Calculated properties

When Al replacing Co (AlCo) in tetragonal Sr2CoO2Cl2 (I4/mmm) (on 1 of 5 sublattice sites) is calculated with HSE, the spin polarization near E_F is -100 %, the total magnetic moment per cell is 11 μB and the maximum atom-resolved spin moment is 2.455 μB.
We ran r²SCAN on S replacing O (SO) (site 1 of 4) in monoclinic GaNbO4 (C2/m) (on 1 of 24 sublattice sites) and found that its computed max. energy gap near E_F is 2.944 eV and its computed E_LUMO − E_HOMO is 2.944 eV.
When orthorhombic Zr6Sc2Si (Immm) is calculated with MACE-MPA-0 (machine-learned potential), the G_Hill is 33.14 GPa, the E_VRH is 87.53 GPa, the ω_max(Γ) of the simulation cell is 236.3 1/cm, the enthalpy of mixing ΔH_mix from the I4/mmm end members Sc8Si and Zr8Si is -1.973 meV atom⁻¹, the ν_VRH is 0.321 and the polycrystalline longitudinal sound velocity is 4.710 km s⁻¹.
When trigonal TaSn2S3Se3 (P3m1) is calculated with HSE06+D3(BJ), the average DOS within approximately ±0.4 eV of the Fermi level is 0.179 states/eV per atom, the G_Hill is 30.30 GPa, the E_VRH is 74.87 GPa, the C11 is 146.5 GPa, the C12 is 40.48 GPa and the C13 is 15.94 GPa.